Within r2SCAN, Nb3Mo7 in C2/m, monoclinic is found to have a mean atomic volume of 16.2 Å^3/atom.
BaCuAs2O7 in P21/c, monoclinic was studied in r²SCAN+U, where its mean atomic volume equals 14.6 Å^3/atom.
Within r2SCAN, Nb2As in Pmma, orthorhombic is found to have a mean atomic volume of 17.1 Å^3/atom.
Within r²SCAN+U, Ca2CuIrO6 in P-1, triclinic is found to have a mean atomic volume of 11.6 Å^3/atom.
Na4MnIn3Se8 in R-3m, rhombohedral was studied in r2SCAN, where its mean atomic volume equals 23.5 Å^3/atom.
LaAg3S3 in R-3, rhombohedral was studied in r2SCAN, where its mean atomic volume equals 22.9 Å^3/atom.
Ni3Rh3Se8 in R-3m, rhombohedral was studied in r2SCAN, where its mean atomic volume equals 18.4 Å^3/atom.
Within r2SCAN, Na3SmY2S6 in C2/m is found to have a mean atomic volume of 23.0 Å^3/atom.
ScZrMnNi3 in R3m, rhombohedral was studied in r2SCAN, where its mean atomic volume equals 14.2 Å^3/atom.
YFe2B2 in P-1, triclinic was studied in r2SCAN, where its mean atomic volume equals 12.4 Å^3/atom.
MnRhSb6 in C2/m was studied in r²SCAN+rVV10, where its mean atomic volume equals 25.6 Å^3/atom.
SrAl2Sn2 in I4/mmm, tetragonal was studied in r2SCAN, where its mean atomic volume equals 26.4 Å^3/atom.
Within r2SCAN, Zr3NiPd2Zn3 in P-62m, hexagonal is found to have a mean atomic volume of 16.7 Å^3/atom.
TaGaAl2 in I4/mmm was studied in r2SCAN, where its mean atomic volume equals 15.6 Å^3/atom.
KPrCr2O8 in P-3m1 was studied in r2SCAN, where its mean atomic volume equals 18.6 Å^3/atom.
Within r²SCAN+rVV10, K2AgSn3S8 in R3m, rhombohedral is found to have a mean atomic volume of 27.1 Å^3/atom.
Within r2SCAN, Mo5RhIr4 in P4/mmm, tetragonal is found to have a mean atomic volume of 14.7 Å^3/atom.
Y2ScZrO in P4/mmm, tetragonal was studied in r2SCAN, where its mean atomic volume equals 21.6 Å^3/atom.
Within r2SCAN, Sc4PdZn in P4/mmm is found to have a mean atomic volume of 20.5 Å^3/atom.
Cr5As in C2/m, monoclinic was studied in r2SCAN, where its mean atomic volume equals 14.1 Å^3/atom.
La2MgZr in P4/mmm, tetragonal was studied in r2SCAN, where its mean atomic volume equals 30.0 Å^3/atom.
Within r2SCAN, Zr5Fe4Ru in P4/mmm, tetragonal is found to have a mean atomic volume of 16.4 Å^3/atom.
Sc2Au2Ga in P4/mbm, tetragonal was studied in r2SCAN, where its mean atomic volume equals 19.4 Å^3/atom.
Within r2SCAN, Hf3RhO in Cmcm, orthorhombic is found to have a mean atomic volume of 16.2 Å^3/atom.